Calculated properties

Within HSE06 (with PBE's spin-orbit coupling added), Tl₂PdCl₄ [P4/mmm, #123] (gap: HSE06, wavelength: 1550, thickness: 500) is found to have a calculated direct–fundamental bandgap difference ΔEg with spin-orbit coupling (SOC) of 0.79 eV.
Pb₃Pa₂O₈ [I4/mmm, #139] (gap: HSE06, wavelength: 589, thickness: 500) was studied in HSE06 (with PBE's spin-orbit coupling added), where its calculated direct–fundamental bandgap difference ΔEg with spin-orbit coupling (SOC) equals 0.27 eV.